| crystal | space group | system | method | remark | principal value of A(⁴⁷Ti) with the smallest magnitude [MHz] | intermediate-magnitude principal value of the ⁴⁷Ti hyperfine tensor [MHz] | principal value of A(⁴⁷Ti) with the largest magnitude [MHz] | core-polarization (CP) term of the ⁴⁷Ti contact hyperfine interaction [MHz] |
|---|---|---|---|---|---|---|---|---|
| rutile TiO2 | P42/mnm | Ni on Ti's site, charge -2, spin 1, about D2h symmetry, nucleus: Ti with 6 O at 1.87 to 2.01 Å, 2.9 Å from the atom with the most spin, mean of 2 alike | DFT-HSE06 | hardly checked against measurements for such a metal | -0.05 | 0.36 | 0.53 | -0.01 |